r2SCAN gives the (-113) surface of Ba4ZrN4 (P-1) (ending in N (out of Ba2ZrN2) over Ba (out of BaN), N (out of BaN), Ba2ZrN (out of Ba2ZrN2) and BaN) an empty surface states below conduction bottom of 0.76 eV and a tensile surface stress averaged over directions of 0.9 N/m. r2SCAN gives the (101) surface of monoclinic V₂Mg₂CuO₈ (P2₁/c, #14) (top layer O (out of CuO₂), then MgO, a half-occupied layer of O, V, O, CuO (out of CuO₂), O, V, MgO and 2 O) a filled surface states above valence top of 0.24 eV and a tensile surface stress averaged over directions of 0.2 N/m. r²SCAN with HSE06 band edges predicts that substitutional La on the Sr site in double perovskite NbDySr₂O₆ (remark: further charges may be stable; 4f levels left out) has a transition level above valence band (+1/0) of 4.33 eV and a transition level below conduction band (+1/0) of 0.55 eV. r2SCAN predicts that the (010) surface of orthorhombic ZnMgLa₂S₅ (Cmc2₁, #36) (top layer S, then Mg) has an outer atoms move out from slab middle (S) of 0.10 Å. RPA+ on r²SCAN's orbitals predicts that Cl interstitial migration in bulk 2H-tungsten disulfide (-1 charge state) (remark: r2SCAN's barrier changed by -0.32 eV from the smaller supercell to the larger, so it may not be converged in the cell's size; r2SCAN's gap at that k-point is only 0.49 eV in one structure, and the RPA is unsure at small gaps; this method missed its lab check) has a migration barrier (within the (0 0 1) plane) of 1.49 eV. r2SCAN gives a defect pair of substitutional F on the O site and substitutional Y on the Ge site in alpha-quartz germanium dioxide (P3₁21, #152) (remark: Y_Ge can rearrange into a lower defect) a binding energy (positive if they attract) (F_O(+1) + Y_Ge(0) → F_O–Y_Ge(+1)) of 1.39 eV, a binding energy (positive if they attract) (F_O(+1) + Y_Ge(-1) → F_O–Y_Ge(0)) of 1.92 eV and a binding energy (positive if they attract) (F_O(-1) + Y_Ge(-1) → F_O–Y_Ge(-2)) of 0.21 eV. r2SCAN gives the (001) surface of MnCo3Ga4 (P4/mmm) (ending in half a plane of Mn over Ga) a surface energy of 1.48 J/m². RPA+ on r²SCAN's orbitals gives As interstitial migration in 4H-silicon carbide (+3 charge state) (remark: this method missed its lab check) a migration barrier (within the (0 0 1) plane) of 2.09 eV. r2SCAN predicts that the (116) surface of La2NiGa10 (I4/mmm) (ending in Ga over 3 Ga) has an outer atoms move out from slab middle (Ga) of 0.00 Å. r²SCAN with HSE06 band edges predicts that Nd on Ag's site in Ag2MgGeO4 (I-4) (site 2c at 0 0.5 0.25, in equilibrium with the phases into which the crystal would decompose) (remark: further charges may be stable) has a formation energy with Fermi level at valence band top (charge +2) of -0.70 eV, a formation energy with Fermi level at valence band top (charge +1) of 1.09 eV and a formation energy with Fermi level at valence band top (charge 0) of 3.02 eV. r2SCAN gives the (101) surface of DyB2C2 (P4/mbm) (ending in half a plane of Dy over BC) a work function of 2.83 eV. r²SCAN with HSE06 band edges gives interstitial Ag in chalcopyrite AgGaSe2 (I-42d) a transition level above valence band (+1/0) of 1.39 eV and a transition level below conduction band (+1/0) of 0.01 eV. r²SCAN with HSE06 band edges predicts that substitutional Cu on the Ga site in wurtzite gallium nitride has a transition level above valence band (0/-1) of 1.51 eV, a transition level below conduction band (0/-1) of 1.68 eV, a transition level above valence band (-1/-2) of 2.78 eV and a transition level below conduction band (-1/-2) of 0.41 eV. r2SCAN gives tetragonal MgCu₂GeSe₄ (I4̄2m, #121) a theoretical least direct gap of 0.46 eV. r²SCAN with HSE06 band edges gives O on N's site in SrTiN2 (P4/nmm) (site 2c at 0.25 0.25 0.68, in the growth that favours it most) (remark: further charges may be stable) a formation energy with Fermi level in mid gap of -0.57 eV. HSE06 predicts that substitutional O on the I site in alpha-titanium nitride iodide (Pmmn, #59) has a transition level above valence band (0/-1) of 0.00 eV and a transition level below conduction band (0/-1) of 0.55 eV.